scalar-relativistic MP2 gives a pair of neutral N and Hf atoms in vacuum (zero of energy at infinitely separated atoms, lowest electronic state obtained) (remark: not checked against measurements) an interaction energy (0.2 Å apart) of 8004.4 eV, an interaction energy (0.25 Å apart) of 4869.5 eV, an interaction energy (0.3 Å apart) of 3166.6 eV, an interaction energy (0.35 Å apart) of 2125.9 eV, an interaction energy (0.4 Å apart) of 1462.0 eV and an interaction energy (0.45 Å apart) of 1033.0 eV.
PBE0-D3(BJ) predicts that the gas-phase reaction Mn(guan)2 → Mn(guan) + guan (guan: N,N'-diisopropyl-2-dimethylamidoguanidinato) (remark: not checked against measurements) has a bond dissociation enthalpy at 298 K of 375.0 kJ/mol and a reaction entropy at 298 K and 1 bar of 226 J/(mol K).
ωB97X-D3(BJ) predicts that gaseous Pd(OH)2⁻ (doublet, anion of: dihydroxopalladium) has a Pd-O distance (center to ligand) of 1.983 Å and a O-Pd-O angle of 180 degrees.
r2SCAN+rVV10 predicts that the reaction Ta(NMe2)5 → Ta(NMe2)4* + NMe2* (Ta(NMe2)5 = pentakis(dimethylamido)tantalum) at a full inhibitor layer of aniline (bound by aniline → C6H6N* + ½ H2; 1.9 per nm²), less one molecule per cell, on bare Ru(0001) surface (supercell area of 1.57 nm²) (remark: an unconfirmed saddle) has a reacting Ta-N distance at the transition state of 3.53 Å, a reacting Ta-Ru distance at the transition state of 2.77 Å and a reacting N-Ru distance at the transition state of 2.06 Å.
r2SCAN+rVV10 gives a hexagonal wurtzite Al0.67Sc0.33N(0001) slab between the Ti-terminated (111) surfaces of two TiN electrodes shorted together (8 cation planes thick, ordered alloy with zigzag chains of the rarer cation, rock-salt TiN strained to fit the film, abrupt single-domain model, with 2/3 N added for each outermost cation at its top interface, polarized toward the top interface, at the interface that the polarization points toward) (remark: not checked against measurements; the electrode is strained by up to 5.6%) an areal density of contacts from the film's N to the electrode's Ti of 21.7 per nm², a shortest length of contacts from the film's N to the electrode's Ti of 1.95 Å, a mean length of contacts from the film's N to the electrode's Ti of 2.00 Å, an areal density of contacts from the film's Al to the electrode's Ti of 10.9 per nm², a shortest length of contacts from the film's Al to the electrode's Ti of 3.11 Å and a mean length of contacts from the film's Al to the electrode's Ti of 3.22 Å.
r2SCAN+rVV10 gives a shorted capacitor of polar (Pca21) Hf0.5Zr0.5O2 (001) between Co-ended CoSi2(001) electrodes (8 cation planes thick, ordered alloy, fluorite-type CoSi2 strained to fit the film, abrupt single-domain model, polarization counted from cubic fluorite, polarized from bottom to top, with one O moved from the film's outermost layer into the electrode at the top interface, one per 53 Å², neutral cell) (remark: not checked against measurements; the electrode is strained by up to 5.1%) a number of electrons that the defect gives the bottom electrode's own atoms (Bader) of 0.12, a number of electrons that the defect gives the top electrode's own atoms (Bader) of -0.87, a Bader charge of the moved O of -1.57 e and a depth of the moved O past the electrode's first metal plane of 2.73 Å.
r2SCAN+rVV10 predicts that a Br atom (bonded to Sn; accepting an H bond from O; one of 4 alike) of intact adsorbed SnBr4 on hydroxyl-terminated α-Al2O3(0001) at a bridging OH coverage of 15.3 nm⁻² (0.73 nm⁻² coverage) (remark: a bond of the surface opens) has a bond length Br-Sn of 2.55 Å, a hydrogen-bond length from H to its acceptor (accepted from O) of 2.42 Å and a height above the adsorbate-free surface's top heavy atom of 3.2 Å.
r2SCAN+rVV10 gives the reaction Si-Si + HF → Si-F + H-Si of one molecule with one Si-Si bond in amorphous SiC:H with a hydrogen content of 42 at.% (simulation cell Si40C44H60) (at one 2.21 Å bond picked as typical, with the attacked Si bonded to 1 H, 2 C and 1 Si, and the leaving Si to 3 C and 1 Si at angles of 88°, 100° and 115° to the bond, at the transition state) (remark: the glass is a bond-switching model; other bonds change too; the attacked bond doesn't fully break) a Bader charge of the attacked Si of 2.46 e, a Bader charge of the leaving Si of 2.48 e, a Bader charge of the molecule's F of -0.73 e and a Bader charge of the transferred H of -0.44 e.
ωB97X-D3(BJ) predicts that gaseous InH2(hmds) (name: (bis(trimethylsilyl)amido)dihydridoindium) has a Hirshfeld charge on the In atom of 0.52 e, a Hirshfeld charge on each lone H on the central In of -0.14 e and a Hirshfeld charge on the bis(trimethylsilyl)amido ligand of -0.24 e.
r2SCAN gives C on Si's site in β-Si3N4 in P63/m (charge -2, C1 symmetry, local vibrational mode: the 2nd highest of 2 found about its light atoms, in a phonon gap) (remark: its lab check passed, but had no case like this; the defect has a further local mode, which wasn't calculated; may lie within the host's longitudinal optical band) an isotope shift of the harmonic wavenumber (¹³C in place of ¹²C at the defect's C) of -7.4 cm-1.
r2SCAN-D4//PBE0-D3(BJ) gives the gas-phase reaction GeF4(thf) → GeF4 + THF (thf: tetrahydrofuran) (remark: not checked against measurements) a bond dissociation enthalpy at 298 K of 59.6 kJ/mol.
RPBE//rev-vdW-DF2 gives CH3O* → CH3* + O* on Rh(211) (remark: not checked against measurements) a reaction energy (each species adsorbed separately) of -0.25 eV.
r2SCAN+rVV10 gives a P4mm BaTiO3(001) ferroelectric capacitor with SrO-terminated SrRuO3(001) top and bottom electrodes in short circuit (17 cation-containing layers counted from one interface to the other in the polarization direction, TiO2 facing the electrodes, film at -2% equibiaxial strain, cubic SrRuO3 perovskite strained into registry with it, atomically abrupt, monodomain) (remark: not checked against measurements) a density of states at the Fermi level in cation plane 7 of 6.2e-08 per eV per cation, a density of states at the Fermi level in cation plane 8 of 2.1e-09 per eV per cation, a density of states at the Fermi level in cation plane 9 of 1.4e-07 per eV per cation, a density of states at the Fermi level in cation plane 10 of 4.3e-09 per eV per cation, a density of states at the Fermi level in cation plane 11 of 2e-06 per eV per cation and a density of states at the Fermi level in cation plane 12 of 1.1e-07 per eV per cation.
r2SCAN predicts that an O atom (bonded to 2 In, 1 Ga and 1 Zn; 2.81 Å from the defect) at an O vacancy (charge 0; the missing O was bonded to 3 Ga; nearest metals Ga at 1.5 Å, Ga at 1.7 Å, Ga at 2.6 Å, Ga at 3.4 Å and Zn at 3.4 Å) in a-In–Ga–Zn–O with cation ratio In:Ga:Zn = 1:2:1 (remark: such values missed their lab check; a learned potential made the glass; the sign means little, as η is near 1) has a quadrupole coupling C_Q of ¹⁷O of 3.38 MHz and a field-gradient asymmetry η of 0.97.
TASK on r2SCAN geometries gives Ta-doped InGaZnO4 (R3m, 25% of Ga sites substituted, 3.1×10²¹ cm⁻³) (crystalline, separate Ga and Zn layers, periodic dopants (q = 0), undoped r2SCAN cell, w/o SOC) (remark: not checked against measurements) a mean energy of the lowest majority-spin Ta d level in the conduction band (above the valence band edge) of 4.64 eV, a bottom of the lowest majority-spin Ta d level in the conduction band (above the valence band edge) of 4.37 eV, a top of the lowest majority-spin Ta d level in the conduction band (above the valence band edge) of 4.76 eV, a filling of the lowest majority-spin Ta d level in the conduction band of 48 % and a share on Ta of the lowest majority-spin Ta d level in the conduction band of 72 %.
detailed balance with unit sticking on rev-vdW-DF2 predicts that HCHO* on Ir(211) (remark: this method missed its lab check on binding energies) has a log10 of the desorption rate constant in s⁻¹ (200 °C) of -1.4, a log10 of the desorption rate constant in s⁻¹ (300 °C) of 1.7 and a log10 of the desorption rate constant in s⁻¹ (400 °C) of 3.9.